Simulation summary

YFeB in P4/nmm, (101) face, film thickness 12.7 Å / HSE06 hybrid DFT / magnetic moment per atom: 0.6 Bohr magnetons per atom
KAsF6 in R-3m, (11-20) surface, 11.2 Å film / r2SCAN+D3(BJ)-ATM / calculated bandgap: 6.5 eV
Hf2TiRh3 in P4/mmm / optB88-vdW / average DOS within approximately ±0.2 eV of the Fermi level: 1.023 states/eV per atom
UBC in Cmcm, (100) surface, 9.0 Å film / SG4 / average DOS within approximately ±0.2 eV of the Fermi level: 1.312 states/eV per atom